Q: What does rev-vdW-DF2 give for the iridium (100) surface with adsorbed SiF (in-plane cell area 1.19 nm²) (remark: lies above a mixture of thinner and denser layers in rev-vdW-DF2)?
A: The average formation energy per adsorbate at a coverage of 2.5 nm⁻², relative to gas-phase HF, SiH4 and H2 is -4.20 eV.

Task: estimate the rev-vdW-DF2 result for O adlayer on the Al-terminated Ni2Al3(10-11) surface (in-plane cell area 1.21 nm²) (remark: not checked against measurements; the surface itself rearranges; lies above a mixture of thinner and denser layers in rev-vdW-DF2).
Answer: mean energy of formation per adsorbate from O2(g) at 8.3 per nm² -4.41 eV and mean energy of formation per adsorbate from O2(g) at 10.8 per nm² -4.38 eV